Computed values

crystal, case, theory, remark, "lg(k/s⁻¹), adsorbed state → TS, at 800 °C", "lg(k/s⁻¹), adsorbed state → TS, at 1000 °C"
H-terminated Si(001)-(2×1) with rebonded SB steps, "reaction Si2H6(g) + H* → Si2H5* + H2(g) (exchange with a surface group; the molecule's Si atom gives one of its own H atoms to the leaving group, and takes the surface's) at a surface Si atom that is rebonded to a step, lateral cell area of 4.73 nm²", transition-state theory on r2SCAN+rVV10, not checked against measurements, 4.1, 5.6